Computed values

| crystal | space group | system | theory | remark | result |
|---|---|---|---|---|---|
| LaNO2Ti | I212121, No. 24 | +3% biaxial strain in the (001) plane, other dimensions held | DFT (PBEsol) | - | strain energy per atom 29.41 meV atom⁻¹; average in-plane normal stress (+ tensile, − compressive) 12.39 GPa |
| C2CuN3 | Cmcm, No. 63 | +2% uniaxial strain along [001], other dimensions held | rev-vdW-DF2 | - | strain energy per atom 1.253 meV atom⁻¹; stress along the uniaxial loading direction (positive for tension) 2.066 GPa |
| cubic AlLaO3 | Pm-3m, No. 221 | +1% biaxial strain in the (001) plane | DFT (LDA) | - | strain energy per atom 2.463 meV atom⁻¹; average in-plane normal stress (+ tensile, − compressive) 4.123 GPa |
| SnGeSi8 | Imm2 | -1% uniaxial strain along [001] | GFN1-xTB (tight binding) | - | strain energy per atom 0.544 meV atom⁻¹; stress along the uniaxial loading direction (positive for tension) -0.742 GPa |
| Ta8W | I4/mmm, No. 139 | +1.8% shear strain between [100] and [001] | EAM (force field) | - | strain energy per atom 1.612 meV atom⁻¹; stress in shear 1.621 GPa |
| Na3TaF8 | C2/c | +2% biaxial strain in the (100) plane | DFT (PBEsol) | - | strain energy per atom 1.643 meV atom⁻¹; average in-plane normal stress (+ tensile, − compressive) 1.335 GPa |
| Sc2O3 | Pbca | +3.6% biaxial strain in the (100) plane, other dimensions held | DFT (r2SCAN) | - | strain energy per atom 35.63 meV atom⁻¹; average in-plane normal stress (+ tensile, − compressive) 12.66 GPa |
| rock-salt CdS | - | +2.4% biaxial strain in the (111) plane | DFT (PBEsol) | - | strain energy per atom 9.134 meV atom⁻¹; average in-plane normal stress (+ tensile, − compressive) 3.025 GPa |
| Se3Zr | - | 2D slab, +4.8% biaxial strain in its plane | PET-OMat-S (machine-learned potential) | - | strain energy per atom 33.30 meV atom⁻¹; mean in-plane stress (σxx + σyy)/2 (negative in compression) 3.875 N/m |
| Fe2MoPt3 | P4/mmm, No. 123 | -2.4% biaxial strain in the (001) plane | DFT (PBEsol) | doubtful | strain energy per atom 21.75 meV atom⁻¹ |
| AlGa4In2Sb7 | R3m, No. 160 | +4.5% biaxial strain in the (11-20) plane, other dimensions held | DFT (PBEsol) | - | strain energy per atom 39.28 meV atom⁻¹; average in-plane normal stress (+ tensile, − compressive) 4.213 GPa |
| NiSiV | Pnma, No. 62 | -3% biaxial strain in the (010) plane, other dimensions held | DFT (r2SCAN) | doubtful | strain energy per atom 33.65 meV atom⁻¹ |
| Cu3Au-type Cu3Pt | - | +2% biaxial strain in the (110) plane, other dimensions held | PET-MAD-S 1.6 (machine-learned potential) | - | strain energy per atom 11.62 meV atom⁻¹; average in-plane normal stress (+ tensile, − compressive) 6.987 GPa |
| CuInO6Sn2 | R3, No. 146 | -2% uniaxial strain along [11-20] | MACE-MPA-0 (machine-learned potential) | - | strain energy per atom 2.636 meV atom⁻¹; stress along the uniaxial loading direction (positive for tension) -3.254 GPa |
| AgAuMo16 | C2/m, No. 12 | +1.6% uniaxial strain along [100], other dimensions held | PET-MAD-S 1.6 (machine-learned potential) | - | strain energy per atom 3.427 meV atom⁻¹; stress along the uniaxial loading direction (positive for tension) 4.289 GPa |
| Pb4SnSe3Te2 | R3m | -0.75% biaxial strain in the (11-20) plane | DFT (r2SCAN) | - | strain energy per atom 1.055 meV atom⁻¹; average in-plane normal stress (+ tensile, − compressive) -0.706 GPa |
| MgSSeSn | - | 2D slab, +0.75% biaxial strain in its plane | PET-OMat-S (machine-learned potential) | - | strain energy per atom 1.142 meV atom⁻¹; mean in-plane stress (σxx + σyy)/2 (negative in compression) 0.675 N/m |
| GeMg2Se4 | Fd-3m, No. 227 | -0.75% biaxial strain in the (001) plane | DFT (PBEsol) | - | strain energy per atom 0.603 meV atom⁻¹; average in-plane normal stress (+ tensile, − compressive) -0.548 GPa |
| χ-Co3W | - | +2.4% biaxial strain in the (0001) plane | HSEsol | doubtful | strain energy per atom 25.73 meV atom⁻¹; average in-plane normal stress (+ tensile, − compressive) 14.37 GPa |
| Ba2CuO3 | Immm | -2.4% biaxial strain in the (001) plane, other dimensions held | PET-OMAD-S (machine-learned potential) | - | strain energy per atom 12.69 meV atom⁻¹; average in-plane normal stress (+ tensile, − compressive) -5.423 GPa |
| AlO2SY | P4mm, No. 99 | -1.2% biaxial strain in the (001) plane | SevenNet-l3i5 (machine-learned potential) | - | strain energy per atom 3.898 meV atom⁻¹; average in-plane normal stress (+ tensile, − compressive) -3.599 GPa |
| Fe8MnPdPt2 | Amm2, No. 38 | +2.25% shear strain between [001] and [010] | MACE-MPA-0 (machine-learned potential) | not the ground state | strain energy per atom 0.324 meV atom⁻¹; stress in shear 0.363 GPa |
| Zr4In2AlGa | Cmmm | +2% biaxial strain in the (001) plane, other dimensions held | PET-OMat-S (machine-learned potential) | - | strain energy per atom 10.76 meV atom⁻¹; average in-plane normal stress (+ tensile, − compressive) 3.948 GPa |
| gray As | R-3m, No. 166 | +4.5% uniaxial strain along [11-20], other dimensions held | DFT (LDA) | - | strain energy per atom 19.63 meV atom⁻¹; stress along the uniaxial loading direction (positive for tension) 6.482 GPa |